compound & symmetry & system & functional & result \\
\hline
orthorhombic SrLaAg$_{10}$ & Pmmm, no. 47 & - & r²SCAN & density of states within about 0.4 eV of the Fermi level 0.478 states/eV per atom \\
rhombohedral Ag$_{6}$Al & R$\bar{3}$, no. 148 & (0001) face, 7.0 Å thick film & GGA-PBEsol & calculated band gap 0.00 eV \\